Simulation summary

Formula, Space group, System, Method, Remark, Result
SnMoW, I4/mmm, +1% biaxial strain parallel to (001), HSE12s, -, "near-Fermi-level density of states (DOS, window half-width ≈ 0.2 eV) 0.235 states/eV per atom; E(ε) − E(0) 4.426 meV atom⁻¹; ⟨σ_∥⟩ (tension positive) 3.836 GPa"
TlCs4Cl5, I4, +2.4% uniaxial strain parallel to [100], GGA-PBEsol, -, E(ε) − E(0) 1.440 meV atom⁻¹; uniaxial stress (tension positive) 0.487 GPa
Pb2SSe, R-3m, -, PET-OMAD-S (machine-learned potential), -, elastic modulus C44 44.52 GPa; Poisson's ratio (Hill) 0.292; longitudinal sound velocity v_l (polycrystalline) 3.207 km/s; v_t (polycrystal) 1.738 km/s; Debye temperature derived from elastic moduli 192.3 K
anti-ThCr2Si2-type BiGd2O2, -, +1% biaxial strain parallel to (001), CHGNet 0.3.0 (machine-learned potential), without LO-TO splitting, highest phonon wavenumber at q = 0 (without LO–TO splitting) 429 cm-1
Ga2Fr2P2O, C2/m, -, PET-MAD-S 1.6 (machine-learned potential), -, cell volume per atom 26.3 A^3/atom
TaAlBa2O6, Fm-3m, -, LDA, -, ΔH_f -3.57 eV atom⁻¹
TaLiF6, C2/m, -, GGA-PBEsol, doubtful, electron effective mass 6.56 mₑ
SrAu2GaSn, I-4m2, -, PET-MAD-S 1.6 (machine-learned potential), -, bulk modulus 68 GPa